Simulation summary

With transition-state theory on rev-vdW-DF2//r2SCAN+rVV10, we obtain for the reaction [C8H17O3P]H* + MoCl5 → [C8H17O3P]MoCl4* + HCl at a full inhibitor layer of octylphosphonic acid (bound by OctPO3H2 → OctPO3H2*; 4.5 per nm²), less one molecule per cell, on amorphous Al₂O₃ surface bearing 7.2 OH groups per nm² (1.11 nm² cell, gas at 10 Pa) (remark: not checked against measurements; a chelated product may be lower; from a constrained structure, not a true saddle; one patch of a glass that a learned potential made; the products lie above the transition state; the reference layer relaxed to a lower form; the separated products may be too high; the slab has a lower form; with estimated vibrations) a log10 of net reaction events per site per second at 250 °C, disregarding competing reactions of 2.6, a log10 of net reaction events per site per second at 400 °C, disregarding competing reactions of 1.5 and a log10 of net reaction events per site per second at 550 °C, disregarding competing reactions of 0.8.
With transition-state theory on HSE06-D3(BJ)//r2SCAN+rVV10, we obtain for the reaction Ru(tmm)(CO)3 → Ru(tmm)(CO)2* + CO (Ru(tmm)(CO)3 = tricarbonyl(trimethylenemethane)ruthenium) at a full inhibitor layer of aniline (bound by aniline + OH* → C6H6N* + H2O; 4.3 per nm²), less one molecule per cell, on amorphous InGaZnO4 with 6.9 OH per nm² (1.16 nm² cell, gas at 10 Pa) (remark: not checked against measurements; a higher saddle may lie on the way; one patch of a glass that a learned potential made; the slab has a lower form; with estimated vibrations) a log10 of net reaction events per site per second at 150 °C, disregarding competing reactions of -31.8, a log10 of net reaction events per site per second at 250 °C, disregarding competing reactions of -25.8 and a log10 of net reaction events per site per second at 350 °C, disregarding competing reactions of -21.8.
With transition-state theory on rev-vdW-DF2//r2SCAN+rVV10, we obtain for the reaction [C4H9S]* + Hf(MeCp)2Me2 → Me* + [C4H9S]Hf(MeCp)2Me (Hf(MeCp)2Me2 = dimethylbis(methylcyclopentadienyl)hafnium) at a full inhibitor layer of butanethiol (bound by BuSH → C4H9S* + ½ H2; 6.1 per nm²), less one molecule per cell, on clean copper (111) surface (1.48 nm² cell, gas at 10 Pa) (remark: not checked against measurements; an inhibitor lifts off the surface, over an unknown barrier; from a constrained structure, not a true saddle; the final products' energy is unknown; with estimated vibrations) a log10 of net reaction events per site per second at 150 °C, disregarding competing reactions of -44.7, a log10 of net reaction events per site per second at 250 °C, disregarding competing reactions of -36.6 and a log10 of net reaction events per site per second at 350 °C, disregarding competing reactions of -31.1.
With transition-state theory on rev-vdW-DF2//r2SCAN+rVV10, we obtain for the reaction C4H9S* → C4H8 + S* + H* at a full inhibitor layer of butanethiol (bound by BuSH → C4H9S* + H*; 0.8 per nm²) on clean a-HfO₂ surface (1.19 nm² cell) (remark: r2SCAN+rVV10 missed its lab check on layers' densities and losses; one patch of a glass that a learned potential made) a log10 of net reaction events per site per second at 150 °C, disregarding competing reactions of -12.5, a log10 of net reaction events per site per second at 250 °C, disregarding competing reactions of -7.6, a log10 of net reaction events per site per second at 350 °C, disregarding competing reactions of -4.2 and a log10 of net reaction events per site per second at 450 °C, disregarding competing reactions of -1.8.
Calculations on the reaction Si-H* + RuO4 → Si-(RuO4·H)* on α-cristobalite SiO₂(101) surface with 4.9 Si-H groups per nm² (1.63 nm² cell, gas at 10 Pa) with transition-state theory on rev-vdW-DF2//r2SCAN+rVV10 (remark: this method missed its lab check on sticking probabilities; a lower, reacted state exists) yield a log10 of net reaction events per site per second at 150 °C, disregarding competing reactions of -1.2, a log10 of net reaction events per site per second at 250 °C, disregarding competing reactions of -0.8, a log10 of net reaction events per site per second at 350 °C, disregarding competing reactions of -0.5 and a log10 of net reaction events per site per second at 450 °C, disregarding competing reactions of -0.3.
Calculations on the reaction [C4H9S]* + Ru(tmm)(CO)3 → [C4H9S]Ru(tmm)(CO)2* + CO (Ru(tmm)(CO)3 = tricarbonyl(trimethylenemethane)ruthenium) at a full inhibitor layer of butanethiol (bound by BuSH + OH* → C4H9S* + H2O; 5.7 per nm²), less one molecule per cell, on native cobalt oxide, modelled as wurtzite CoO(0001) with 5.7 bridging OH/nm² (1.40 nm² cell, gas at 10 Pa) with transition-state theory on HSE06-D3(BJ)//r2SCAN+rVV10 (remark: not checked against measurements; from a constrained structure, not a true saddle; the final products' energy is unknown; with estimated vibrations) yield a log10 of net reaction events per site per second at 150 °C, disregarding competing reactions of -49.1, a log10 of net reaction events per site per second at 250 °C, disregarding competing reactions of -39.8 and a log10 of net reaction events per site per second at 350 °C, disregarding competing reactions of -33.5.
With transition-state theory on rev-vdW-DF2//r2SCAN+rVV10, we obtain for the reaction [C4H7O]* + MoF6 → F* + [C4H7O]MoF5* at a full inhibitor layer of butanal (bound by butanal → C4H7O* + ½ H2; 4.0 per nm²) on clean tungsten (110) surface (1.48 nm² cell, gas at 10 Pa) (remark: not checked against measurements; from a constrained structure, not a true saddle; the adsorbed precursor is ionized, so this holds only at about one per cell; the product can fall back, so it assumes a further step that takes 1 s; the top may be a constrained point on the way into the layer; with estimated vibrations) a log10 of net reaction events per site per second at 250 °C, disregarding competing reactions of -3.4, a log10 of net reaction events per site per second at 400 °C, disregarding competing reactions of -5.5 and a log10 of net reaction events per site per second at 550 °C, disregarding competing reactions of -6.8.
With transition-state theory on optB88-vdW//r2SCAN+rVV10, we obtain for the reaction HfCp2Me2 → C12H15Hf* + H* (by C-H scission; HfCp2Me2 = bis(cyclopentadienyl)dimethylhafnium) at a full inhibitor layer of (dimethylamino)trimethylsilane (bound by SiMe3(NMe2) → SiC5H14N* + ½ H2; 1.9 per nm²), less one molecule per cell, on clean ruthenium (0001) surface (1.57 nm² cell, gas at 10 Pa) (remark: not checked against measurements; an unconfirmed saddle; no path to this product was searched; the inhibitors move aside, over an unknown barrier; with estimated vibrations) a log10 of net reaction events per site per second at 150 °C, disregarding competing reactions of 4.1, a log10 of net reaction events per site per second at 250 °C, disregarding competing reactions of 4.1 and a log10 of net reaction events per site per second at 350 °C, disregarding competing reactions of 4.1.
Calculations on the reaction MoCl5 → MoCl4* + Cl* at a full inhibitor layer of butanethiol (bound by BuSH → C4H9S* + ½ H2; 5.4 per nm²), less one molecule per cell, on bare Pt(111) (1.67 nm² cell, gas at 10 Pa) with transition-state theory on r2SCAN+rVV10 (remark: not checked against measurements; from a constrained structure, not a true saddle; the inhibitors move aside, over an unknown barrier; the product can fall back, so it assumes a further step that takes 1 s; with estimated vibrations) yield a log10 of net reaction events per site per second at 250 °C, disregarding competing reactions of -0.4, a log10 of net reaction events per site per second at 400 °C, disregarding competing reactions of -1.9 and a log10 of net reaction events per site per second at 550 °C, disregarding competing reactions of -4.0.
Calculations on the reaction [C4H9O3P]H* + MoCl5 → [C4H9O3P]MoCl4* + HCl at a full inhibitor layer of butylphosphonic acid (bound by BuPO3H2 + OH* → PC4H10O3* + H2O; 3.4 per nm²) on Mo native oxide, modeled as a-MoO₃ with 4.1 OH/nm² (1.46 nm² cell, gas at 10 Pa) with transition-state theory on HSE06-D3(BJ)//r2SCAN+rVV10 (remark: not checked against measurements; a chelated product may be lower; from a constrained structure, not a true saddle; one patch of a glass that a learned potential made; the products lie above the transition state; the separated products may be too high; with estimated vibrations) yield a log10 of net reaction events per site per second at 250 °C, disregarding competing reactions of 2.1, a log10 of net reaction events per site per second at 400 °C, disregarding competing reactions of 2.0 and a log10 of net reaction events per site per second at 550 °C, disregarding competing reactions of 1.8.
Calculations on the reaction Mn(iPr-amd)2 → Mn(iPr-amd)* + iPr-amd* (Mn(iPr-amd)2 = bis(N,N'-diisopropylacetamidinato)manganese) at a full inhibitor layer of aniline (bound by aniline → C6H6N* + ½ H2; 4.5 per nm²), less one molecule per cell, on clean TiN(100) (1.78 nm² cell, gas at 10 Pa) with transition-state theory on r2SCAN+rVV10 (remark: not checked against measurements; a surface atom is drawn up, over an unknown barrier; from a constrained structure, not a true saddle; the final products' energy is unknown; the top may be a constrained point on the way into the layer; with estimated vibrations) yield a log10 of net reaction events per site per second at 150 °C, disregarding competing reactions of -49.1, a log10 of net reaction events per site per second at 250 °C, disregarding competing reactions of -40.6 and a log10 of net reaction events per site per second at 350 °C, disregarding competing reactions of -34.9.
With transition-state theory on optB88-vdW//r2SCAN+rVV10, we obtain for the reaction Mo(C6H6)(C6H6·H)* + H2 → MoH(C6H6)(C6H6·H)* + H* (with that H on an atom that held the fragment) on amorphous Ta₂O₅ with 4.7 OH·nm⁻² following the surface reaction O-H* + Mo(C₆H₆)₂ → O-Mo(C₆H₆)(C₆H₆·H)* (1.27 nm² cell, gas at 10 Pa) (remark: not checked against measurements; a by-product's leaving isn't counted; a lower path may exist; a product has no bond to the surface, and might desorb; one patch of a glass that a learned potential made; other bonds change too; the product can fall back, so it assumes a further step that takes 1 s; the slab has a lower form; with estimated vibrations) a log10 of net reaction events per site per second at 150 °C, disregarding competing reactions of -12.0, a log10 of net reaction events per site per second at 250 °C, disregarding competing reactions of -11.6, a log10 of net reaction events per site per second at 350 °C, disregarding competing reactions of -11.4 and a log10 of net reaction events per site per second at 450 °C, disregarding competing reactions of -11.2.
With transition-state theory on optB88-vdW//r2SCAN+rVV10, we obtain for the reaction MoCl5 → MoCl4* + Cl* on Co(0001) slab carrying a complete H adlayer in the fcc hollows (0.84 nm² cell, gas at 10 Pa) (remark: r2SCAN+rVV10 missed its lab check on sticking probabilities; a product has no bond to the surface, and might desorb; a structure isn't fully relaxed; another reaction may be faster; the adsorbed molecule has a nearly broken bond; the product can fall back, so it assumes a further step that takes 1 s; the saddle may be that of another motion) a log10 of net reaction events per site per second at 150 °C, disregarding competing reactions of -12.1, a log10 of net reaction events per site per second at 250 °C, disregarding competing reactions of -12.0, a log10 of net reaction events per site per second at 350 °C, disregarding competing reactions of -12.0 and a log10 of net reaction events per site per second at 450 °C, disregarding competing reactions of -11.9.
Calculations on the reaction MoO2Cl2 → MoO2Cl* + Cl* at a full inhibitor layer of bis(dimethylamino)dimethylsilane (bound by SiMe2(NMe2)2 → SiC4H12N* + C2H6N*; 1.3 per nm²), less one molecule per cell, on bare C54-TiSi2(001) (1.57 nm² cell, gas at 10 Pa) with transition-state theory on r2SCAN+rVV10 (remark: not checked against measurements; an upper limit; other bonds change too; the slab has a lower form; with estimated vibrations) yield a log10 of net reaction events per site per second at 250 °C, disregarding competing reactions of 4.2, a log10 of net reaction events per site per second at 400 °C, disregarding competing reactions of 4.2 and a log10 of net reaction events per site per second at 550 °C, disregarding competing reactions of 4.1.
Calculations on the reaction Ge-H* + Ru(EtCp)2 → Ge-Ru(EtCp)* + EtCpH (Ru(EtCp)2 = bis(ethylcyclopentadienyl)ruthenium) at a full inhibitor layer of (dimethylamino)trimethylsilane (bound by SiMe3(NMe2) + H* → SiC3H9* + C2H7N; 3.3 per nm²), less one molecule per cell, on Si₀.₅Ge₀.₅(100) surface in which each Si–Ge dimer has OH on Si and H on Ge, with the OH alternating between the two sides of the row (1.22 nm² cell, gas at 10 Pa) with transition-state theory on optB88-vdW//r2SCAN+rVV10 (remark: not checked against measurements; a higher saddle may lie on the way; from a constrained structure, not a true saddle; one random arrangement of the alloy; the separated products may be too high; with estimated vibrations) yield a log10 of net reaction events per site per second at 150 °C, disregarding competing reactions of -30.8, a log10 of net reaction events per site per second at 250 °C, disregarding competing reactions of -25.0 and a log10 of net reaction events per site per second at 350 °C, disregarding competing reactions of -21.1.
With transition-state theory on ωB97M-V//r2SCAN+rVV10, we obtain for the reaction N-H* + Hf(NMe2)4 → N-Hf(NMe2)3* + HNMe2 (Hf(NMe2)4 = tetrakis(dimethylamido)hafnium) at a full inhibitor layer of pinacolborane (bound by HBpin + H* → BC6H12O2* + H2; 1.7 per nm²), less one molecule per cell, on a-Si₃N₄ surface bearing 4.3 NH₂ groups and 4.3 NH groups per nm² (1.16 nm² cell, gas at 10 Pa) (remark: not checked against measurements; crowded by its periodic images; its edge-sharing tetrahedra may be unusually reactive; one patch of a glass that a learned potential made; the slab has a lower form; with estimated vibrations) a log10 of net reaction events per site per second at 150 °C, disregarding competing reactions of 4.1, a log10 of net reaction events per site per second at 250 °C, disregarding competing reactions of 3.5 and a log10 of net reaction events per site per second at 350 °C, disregarding competing reactions of 1.8.
With transition-state theory on r2SCAN+rVV10, we obtain for the reaction MoO2Cl2 → MoO2Cl* + Cl* (opening one of the surface's Si-Si bonds) on Si(100)-(2×1):H with one H per dimer atom (1.18 nm² cell, gas at 10 Pa) (remark: this method missed its lab check on sticking probabilities; a lower path may exist; a lower, reacted state exists; a spin crossing wasn't calculated; other bonds change too; the product can fall back, so it assumes a further step that takes 1 s; with estimated vibrations) a log10 of net reaction events per site per second at 150 °C, disregarding competing reactions of -14.7, a log10 of net reaction events per site per second at 250 °C, disregarding competing reactions of -14.5, a log10 of net reaction events per site per second at 350 °C, disregarding competing reactions of -14.3 and a log10 of net reaction events per site per second at 450 °C, disregarding competing reactions of -14.2.
With transition-state theory on r2SCAN+rVV10, we obtain for the reaction Ru(tmm)(CO)3 → Ru(tmm)(CO)2* + CO* (Ru(tmm)(CO)3 = tricarbonyl(trimethylenemethane)ruthenium) at a full inhibitor layer of acetylacetone (enol) (bound by Hacac → C5H7O2* + ½ H2; 3.3 per nm²), less one molecule per cell, on bare Mo(110) (1.54 nm² cell, gas at 10 Pa) (remark: not checked against measurements; from a constrained structure, not a true saddle; the product can fall back, so it assumes a further step that takes 1 s; the top may be a constrained point on the way into the layer; the top may be too high; with estimated vibrations) a log10 of net reaction events per site per second at 150 °C, disregarding competing reactions of -0.5, a log10 of net reaction events per site per second at 250 °C, disregarding competing reactions of -1.0 and a log10 of net reaction events per site per second at 350 °C, disregarding competing reactions of -2.8.